Simulation summary

Formula & System & Theory & Remark & Result \\
\hline
gaseous bis(benzene)molybdenum (Mo(C6H6)2) & Mo atom (bonded to 12 C), isolated gas-phase molecule & r2SCAN ΔSCF on r2SCAN+rVV10 geometries & its lab check passed, but lacked some of these elements; its calibration, in a metal, may not carry over; less sure for a transition metal in a compound & Mo 3d5/2 binding energy (referenced to the vacuum level, calibrated to one measured line) 232.42 eV \\
clean Mo(110) surface & surface Mo atom (bonded to 10 Mo, and to O of the adsorbate; 0.1 Å above the adsorbate-free surface's top heavy atom; one of 6 alike) beside reacted H2O2 (split into 2 × OH (on Mo)), 0.89 nm⁻² coverage & RPBE ΔSCF on r2SCAN+rVV10 geometries & other products may be lower & Mo 3d5/2 BE (vs. E$_{F}$, one-point calibration to experiment) 227.81 eV; Mo 3d5/2 core-level shift with respect to the substrate line -0.09 eV \\
pristine RuAl(110) & Mo atom (bonded to 6 C, and to 2 Al of the surface) of intact adsorbed Mo(CO)6, 1.00 nm⁻² coverage & r2SCAN ΔSCF on r2SCAN+rVV10 geometries & its lab check passed, but had no case like this; its calibration, in a metal, may not carry over; at best metastable, as a reacted form is lower; less sure for a transition metal in a compound & Mo 3d5/2 BE (vs. E$_{F}$, one-point calibration to experiment) 227.72 eV \\
clean W(110) surface & Mo atom (in ClMoO2; bonded to 2 O and Cl, and to 2 W of the surface) of reacted MoO2Cl2 (split into ClMoO2 (on W) and Cl (on W)), 0.88 nm⁻² coverage & PBEsol ΔSCF on r2SCAN+rVV10 geometries & its lab check passed, but had no case like this; its calibration, in a metal, may not carry over; other products may be lower; less sure for a transition metal in a compound & Mo 3d5/2 BE (vs. E$_{F}$, one-point calibration to experiment) 228.43 eV \\